## hafnium diboride (P6/mmm), Cu dopant on a B site, chemical-potential range limited by precipitation of the pure elements or by vacancies forming spontaneously, without other compounds as competing phases
DFT (r2SCAN) results
remark: not checked against measurements; may not be converged with the cell's size
dissolution energy of Cu from bulk Cu (Hf-rich): 0.79 eV
dissolution energy of Cu from bulk Cu (B-rich): 2.40 eV

## an extra V atom in amorphous Ti37Al27C36, relaxed from the largest voids, mean over sites
DFT (r2SCAN) results
remark: not checked against measurements; a learned potential made the glass; the glass settled further at some sites
incorporation energy with respect to bulk V: 0.28 eV

## Ni_i in a-SiN:H ([H] = 20 at.%), q = +1 e, Fermi level in mid-gap, arithmetic mean over the global-minimum sites of the cells
DD-PBE0 on r2SCAN geometries results
remark: not checked against measurements; the glass is a bond-switching model
E_sol (ref. free Ni atom): -2.60 eV

## Al_i in amorphous Al2O3, q = +1 e, Fermi level in mid-gap, arithmetic mean over the global-minimum sites of the cells
r2SCAN+rVV10 on r2SCAN geometries results
remark: not checked against measurements; a learned potential made the glass
incorporation energy with respect to bulk Al: -0.37 eV
E_sol (ref. free Al atom): -4.11 eV

## organosilicate glass (SiCOH) with CH3/Si = 1 (Si22C22O33H66 model), one Ar atom, min.-energy site, 1 cell, d(center–nearest atom) = 2.22 Å in pristine glass, min. contact d(Ar···H) = 2.74 Å
r2SCAN+rVV10 results
remark: not checked against measurements; the glass is a bond-switching model
incorporation energy relative to the isolated gas species (negative if bound): -0.15 eV
zero-point correction to the dissolution energy: 0.01 eV

## one Ga interstitial in porous carbon-doped oxide (SiCOH) with a methyl-to-Si ratio of 2/3, net charge 0, mean of per-cell minimum-energy sites
r2SCAN+rVV10 on r2SCAN geometries results
remark: not checked against measurements; the glass is a bond-switching model
incorporation energy with respect to bulk Ga: 2.45 eV
E_sol (ref. free Ga atom): -0.58 eV

## amorphous Al2O3, one H2O molecule, at one cell's lowest site, centred 2.1 Å from the nearest atom of the undisturbed glass, closest contact H to O 1.37 Å
rev-vdW-DF2 on r2SCAN+rVV10 geometries results
remark: not checked against measurements; a learned potential made the glass; for the intact gas, which may also react with the glass
incorporation energy relative to the isolated gas species (negative if bound): -0.49 eV

## molybdenum (Im-3m), vacancy-trapped chlorine, Cl coordination: 9 Mo, incl. E_f(vacancy), Cl source: Cl2 gas
RPBE on rescaled r2SCAN geometries results
remark: not checked against measurements
energy of solution ΔE_sol (ZPE not included): 3.32 eV
dissolution energy with r2SCAN zero-point correction: 3.34 eV

## Mo_i in amorphous Zn2SiO4, q = +1 e, Fermi level in mid-gap, arithmetic mean over the global-minimum sites of the cells
PBEsol on r2SCAN geometries results
remark: not checked against measurements; a learned potential made the glass; an electronic state is unsure
incorporation energy with respect to bulk Mo: 1.37 eV
E_sol (ref. free Mo atom): -5.75 eV

## WC (P-6m2), Co on W's site
optB86b-vdW on r2SCAN geometries results
remark: not checked against measurements
Co impurity formation energy, referenced to bulk Co and bulk W: 2.69 eV

## Si2N2O (amorphous), one H2 molecule, min.-energy site, 1 cell, d(center–nearest atom) = 2.44 Å in pristine glass, min. contact d(H···O) = 2.21 Å
r2SCAN on r2SCAN+rVV10 geometries results
remark: not checked against measurements; a learned potential made the glass
incorporation energy relative to the isolated gas species (negative if bound): 0.12 eV

## ditungsten carbide (P-31m), Al dopant on a C site, most stable of the symmetry-inequivalent sites, chemical-potential limits from the pure elements or the onset of spontaneous vacancies, other compounds neglected
optB86b-vdW on r2SCAN geometries results
remark: not checked against measurements
dissolution energy of Al from bulk Al (W-rich): 4.32 eV
dissolution energy of Al from bulk Al (C-rich): 4.48 eV

## ZrN (Fm-3m), interstitial Cl, most stable site, Cl takes a site of N and pushes that atom out, Cl next to 4 N and 6 Zr, host N displaced off the lattice sites, Cl taken from HCl with release of H2
PBEsol on rescaled r2SCAN geometries results
remark: not checked against measurements; the small cell strains the interstitial, raising its energy
energy of solution ΔE_sol (ZPE not included): 7.49 eV
dissolution energy with r2SCAN zero-point correction: 7.51 eV

## W (Im-3m), B trapped at a vacancy, B next to 5 W, including the vacancy's formation, B taken from B2H6 with release of H2
PBEsol on rescaled r2SCAN geometries results
remark: not checked against measurements
energy of solution ΔE_sol (ZPE not included): 2.73 eV
dissolution energy with r2SCAN zero-point correction: 2.36 eV

## TiSi2 (Fddd), interstitial Pd
RPBE on r2SCAN geometries results
remark: not checked against measurements
E_sol(Pd) vs. bulk Pd: 1.98 eV

## an extra Ti atom in amorphous Ta2N, relaxed from the largest voids, mean over sites
DFT (r2SCAN) results
remark: not checked against measurements; a learned potential made the glass; the glass settled further at some sites
incorporation energy with respect to bulk Ti: -0.83 eV

## Al_i in amorphous Na2Si2O5, q = +1 e, Fermi level in mid-gap, arithmetic mean over the global-minimum sites of the cells
DFT (r2SCAN) results
remark: not checked against measurements; a learned potential made the glass; charge or spin leaves the guest in some cells
incorporation energy with respect to bulk Al: -1.28 eV
E_sol (ref. free Al atom): -4.86 eV

## Rh_i in amorphous Cu50Zr50, largest-void insertion with ionic relaxation, mean of the per-site values
PBEsol on r2SCAN geometries results
remark: not checked against measurements; a learned potential made the glass
incorporation energy with respect to bulk Rh: -1.04 eV

## tantalum nitride (P-6m2), interstitial Ag atom
PBEsol on r2SCAN geometries results
remark: not checked against measurements; a lower, disordered structure isn't counted; it pushes an atom of N off its site
E_sol(Ag) vs. bulk Ag: 14.14 eV

## trinickel silicide (Pm-3m), one H atom captured by the Ni monovacancy, H coordinated by 5 Ni, vacancy formation energy included, H referenced to gas-phase H2 and removed Ni to elemental Ni
RPBE on rescaled r2SCAN geometries results
remark: not checked against measurements
energy of solution ΔE_sol (ZPE not included): 1.09 eV
dissolution energy with r2SCAN zero-point correction: 1.13 eV

## Ru_i in amorphous La2Si2O7, q = +3 e, Fermi level in mid-gap, arithmetic mean over the global-minimum sites of the cells
HSE06 on r2SCAN geometries results
remark: not checked against measurements; a learned potential made the glass; the glass settled further in some cells
E_sol (ref. free Ru atom): -2.41 eV

## Al_i in amorphous Ta75Si25, largest-void insertion with ionic relaxation, mean of the per-site values
PBEsol on r2SCAN geometries results
remark: not checked against measurements; a learned potential made the glass
incorporation energy with respect to bulk Al: 1.00 eV

## Ru_i in amorphous Y2Si2O7, q = +1 e, Fermi level in mid-gap, arithmetic mean over the global-minimum sites of the cells
PBEsol on r2SCAN geometries results
remark: not checked against measurements; a learned potential made the glass
incorporation energy with respect to bulk Ru: 3.76 eV
E_sol (ref. free Ru atom): -4.01 eV

## amorphous SiOCN with 11 at.% H (Si40O40N18C10H14 model), one HCl molecule, min.-energy site, 1 cell, d(center–nearest atom) = 2.78 Å in pristine glass, min. contact d(H···O) = 1.80 Å
r2SCAN+rVV10 results
remark: not checked against measurements; the glass is a bond-switching model; for the intact gas, which may also react with the glass
incorporation energy relative to the isolated gas species (negative if bound): -0.51 eV
zero-point correction to the dissolution energy: 0.05 eV

## an extra Ba atom in organosilicate glass (SiCOH) with one methyl group to each Si, charge +2, Fermi level at mid-gap, mean over cells' lowest sites
DFT (r2SCAN) results
remark: not checked against measurements; the glass is a bond-switching model
incorporation energy with respect to bulk Ba: -1.03 eV
E_sol (ref. free Ba atom): -3.04 eV

## Ru_i in amorphous ZrO2, q = +3 e, Fermi level in mid-gap, arithmetic mean over the global-minimum sites of the cells
PBEsol on r2SCAN geometries results
remark: not checked against measurements; a learned potential made the glass
incorporation energy with respect to bulk Ru: 2.05 eV
E_sol (ref. free Ru atom): -5.71 eV

## Ga2O3 (amorphous), one H2O molecule, min.-energy site, 1 cell, d(center–nearest atom) = 1.92 Å in pristine glass, min. contact d(H···O) = 1.38 Å
r2SCAN on r2SCAN+rVV10 geometries results
remark: not checked against measurements; a learned potential made the glass; for the intact gas, which may also react with the glass
incorporation energy relative to the isolated gas species (negative if bound): -0.72 eV

## HfO2 (amorphous), one Kr atom, min.-energy site, 1 cell, d(center–nearest atom) = 0.35 Å in pristine glass, min. contact d(Kr···O) = 2.79 Å
r2SCAN+rVV10 results
remark: not checked against measurements; a learned potential made the glass; bonds of the glass change
incorporation energy relative to the isolated gas species (negative if bound): 2.59 eV
zero-point correction to the dissolution energy: 0.02 eV

## extra indium atom in a bond-switched, ordinary-density glassy SiO2 model, net charge 0, mean of per-cell minimum-energy sites
DD-PBE0 on r2SCAN geometries results
remark: not checked against measurements; the glass is a bond-switching model
E_sol (ref. free In atom): 0.04 eV

## tungsten mononitride (Pm-3m), Ag dopant on a N site
PBEsol on r2SCAN geometries results
remark: not checked against measurements
dissolution energy of Ag with bulk Ag and N2 as reference states: 5.32 eV

## extra lithium atom in a bond-switched, ordinary-density glassy SiO2 model, q = +1 e, Fermi level in mid-gap, arithmetic mean over the global-minimum sites of the cells
PBEsol on r2SCAN geometries results
remark: not checked against measurements; the glass is a bond-switching model
incorporation energy with respect to bulk Li: -1.67 eV
E_sol (ref. free Li atom): -3.35 eV

## interstitial Al in organosilicate glass (SiCOH) where methyl groups number one-third of the Si atoms, q = +1 e, Fermi level in mid-gap, arithmetic mean over the global-minimum sites of the cells
HSE06 on r2SCAN geometries results
remark: not checked against measurements; the glass is a bond-switching model
E_sol (ref. free Al atom): -2.86 eV